Simulation summary

AuAl2 intermetallic [Fm-3m, no. 225], 0.2 atomic percent excess aluminum
functional: PBEsol + dilute-defect thermodynamics
remark: the same calculation in r2SCAN missed its lab check on diffusion in compounds
effective activation energy at 300 °C of diffusion by the Al vacancy, formation plus migration: 3.04 eV
effective activation energy at 300 °C of diffusion by the Au vacancy, formation plus migration: 2.91 eV
effective activation energy at 300 °C of diffusion by the Al antisite-vacancy pair, formation plus migration: 2.48 eV
effective activation energy at 300 °C of diffusion by the Au antisite-vacancy pair, formation plus migration: 5.54 eV
effective activation energy at 300 °C of diffusion by the Al interstitial, formation plus migration: 1.94 eV
effective activation energy at 300 °C of diffusion by the Au interstitial, formation plus migration: 3.50 eV

Al3Li intermetallic [Pm-3m, no. 221], 0.2 atomic percent excess aluminum
functional: RPBE + dilute-defect thermodynamics
remark: the same calculation in r2SCAN missed its lab check on diffusion in compounds
effective activation energy at 300 °C of diffusion by the Al vacancy, formation plus migration: 1.51 eV
effective activation energy at 300 °C of diffusion by the Al antisite-vacancy pair, formation plus migration: 1.82 eV
effective activation energy at 300 °C of diffusion by the Li antisite-vacancy pair, formation plus migration: 1.79 eV
effective activation energy at 300 °C of diffusion by the divacancy, formation plus migration: 1.83 eV
effective activation energy at 300 °C of diffusion by the Al interstitial, formation plus migration: 2.24 eV
effective activation energy at 300 °C of diffusion by the Li interstitial, formation plus migration: 2.24 eV

Ni5Al3 [Cmmm], 0.2 at.% excess Al, with the a axis shorter than b
functional: RPBE + dilute-defect thermodynamics
remark: the same calculation in r2SCAN missed its lab check on diffusion in compounds
effective activation energy at 300 °C of diffusion by the Al vacancy, formation plus migration (along c): 2.82 eV
effective activation energy at 300 °C of diffusion by the Ni vacancy, formation plus migration (along c): 2.46 eV
effective activation energy at 300 °C of diffusion by the Al antisite-vacancy pair, formation plus migration (along c): 2.42 eV
effective activation energy at 300 °C of diffusion by the Ni interstitial, formation plus migration (along c): 3.91 eV

AuAl [P21/m], 0.2 at.% excess Au, cell with β = 92°
functional: RPBE + dilute-defect thermodynamics
remark: the same calculation in r2SCAN missed its lab check on diffusion in compounds
effective activation energy at 300 °C of diffusion by the Al vacancy, formation plus migration (along b): 0.73 eV
effective activation energy at 300 °C of diffusion by the Au interstitial, formation plus migration (along b): 1.47 eV

ZrAl intermetallic [Cmcm, no. 63], 0.2 atomic percent excess aluminum
functional: r2SCAN + dilute-defect thermodynamics
remark: this method missed its lab check on diffusion in compounds
effective activation energy at 300 °C of diffusion by the Al vacancy, formation plus migration (along c): 3.97 eV
effective activation energy at 300 °C of diffusion by the Zr vacancy, formation plus migration (along c): 3.97 eV
effective activation energy at 300 °C of diffusion by the Al antisite-vacancy pair, formation plus migration (along c): 3.65 eV
effective activation energy at 300 °C of diffusion by the Zr antisite-vacancy pair, formation plus migration (along c): 6.21 eV
effective activation energy at 300 °C of diffusion by the Al interstitial, formation plus migration (along c): 3.41 eV
effective activation energy at 300 °C of diffusion by the Zr interstitial, formation plus migration (along c): 5.22 eV

Al8Mo3 intermetallic [C2/m, no. 12], 0.2 at.% excess Al, monoclinic angle β = 101°
functional: RPBE + dilute-defect thermodynamics
remark: the same calculation in r2SCAN missed its lab check on diffusion in compounds
effective activation energy at 300 °C of diffusion by the Al vacancy, formation plus migration (along b): 3.10 eV
effective activation energy at 300 °C of diffusion by the Al interstitial, formation plus migration (along b): 3.21 eV

RuAl intermetallic [Pm-3m, no. 221], 0.2 atomic percent excess ruthenium
functional: PBEsol + dilute-defect thermodynamics
remark: the same calculation in r2SCAN missed its lab check on diffusion in compounds; uses lower magnetic states in which it wasn't relaxed
effective activation energy at 300 °C of diffusion by the Al vacancy, formation plus migration: 4.74 eV
effective activation energy at 300 °C of diffusion by the Ru vacancy, formation plus migration: 4.38 eV
effective activation energy at 300 °C of diffusion by the Al antisite-vacancy pair, formation plus migration: 6.73 eV
effective activation energy at 300 °C of diffusion by the Ru antisite-vacancy pair, formation plus migration: 4.02 eV
effective activation energy at 300 °C of diffusion by the Ru interstitial, formation plus migration: 5.02 eV

Zr4Al3 intermetallic [P6/mmm, no. 191], 0.2 atomic percent excess aluminum
functional: RPBE + dilute-defect thermodynamics
remark: the same calculation in r2SCAN missed its lab check on diffusion in compounds
effective activation energy at 300 °C of diffusion by the Al vacancy, formation plus migration (in the basal plane): 3.74 eV
effective activation energy at 300 °C of diffusion by the Zr antisite-vacancy pair, formation plus migration (in the basal plane): 6.67 eV
effective activation energy at 300 °C of diffusion by the divacancy, formation plus migration (in the basal plane): 5.47 eV

Al3Zr intermetallic [I4/mmm, no. 139], Al-rich by 0.2 at.%, D0_23 phase
functional: RPBE + dilute-defect thermodynamics
remark: the same calculation in r2SCAN missed its lab check on diffusion in compounds
effective activation energy at 300 °C of diffusion by the Al vacancy, formation plus migration (along c): 2.93 eV

Cu3Al intermetallic [Pmmn, no. 59], 0.2 at.% Cu excess, a < b
functional: r2SCAN + dilute-defect thermodynamics
remark: this method missed its lab check on diffusion in compounds
effective activation energy at 300 °C of diffusion by the Al vacancy, formation plus migration (along b): 2.21 eV
effective activation energy at 300 °C of diffusion by the Cu vacancy, formation plus migration (along b): 1.98 eV
effective activation energy at 300 °C of diffusion by the Cu antisite-vacancy pair, formation plus migration (along b): 2.02 eV
effective activation energy at 300 °C of diffusion by the Cu interstitial, formation plus migration (along b): 3.22 eV

Al4Ca intermetallic [I4/mmm, no. 139], 0.2 atomic percent excess aluminum
functional: r2SCAN + dilute-defect thermodynamics
remark: this method missed its lab check on diffusion in compounds
effective activation energy at 300 °C of diffusion by the Al vacancy, formation plus migration (in the basal plane): 1.01 eV
effective activation energy at 300 °C of diffusion by the Ca antisite-vacancy pair, formation plus migration (in the basal plane): 4.76 eV
effective activation energy at 300 °C of diffusion by the Al interstitial, formation plus migration (in the basal plane): 2.24 eV

Zr3Al intermetallic [Pm-3m, no. 221], 0.2 atomic percent excess zirconium
functional: PBEsol + dilute-defect thermodynamics
remark: the same calculation in r2SCAN missed its lab check on diffusion in compounds
effective activation energy at 300 °C of diffusion by the Al vacancy, formation plus migration: 3.83 eV
effective activation energy at 300 °C of diffusion by the Zr vacancy, formation plus migration: 3.41 eV
effective activation energy at 300 °C of diffusion by the Al antisite-vacancy pair, formation plus migration: 5.06 eV
effective activation energy at 300 °C of diffusion by the Al interstitial, formation plus migration: 4.77 eV
effective activation energy at 300 °C of diffusion by the Zr interstitial, formation plus migration: 4.67 eV